1. BiSc4Se3 (space group Pmmm): r2SCAN nearest neighbours (Sc–Se) 2.68 Å, nearest neighbours (Bi–Sc) 2.81 Å
2. monoclinic Ga<sub>11</sub>NiLa (space group C2/m): r2SCAN width of hyperbolic range 0.00 eV, mean interband ε2 from 800 to 2500 nm 91